Simulation summary

Task: estimate the revTPSS result for ordered Zr0.75Ti0.25Re2 (space group P3m1).
Answer: N(E) within ~0.4 eV of E_F 0.981 states/eV per atom

Task: estimate the rev-vdW-DF2 result for a two-dimensional crystal of GeBiSbTe4 (space group P2_1/m) (1-layer).
Answer: cleavage energy E_cl 0.3 J m⁻²

Task: estimate the DFT-LDA result for a two-dimensional crystal of ordered Mg0.5Zn0.5Cl2 (space group C2/m) (1-layer).
Answer: calculated smallest direct gap 4.399 eV

Q: What does DFT (PBE) give for a sheet of HfSSe (space group P3m1) (1 layer)?
A: The ionisation energy is 5.9 eV.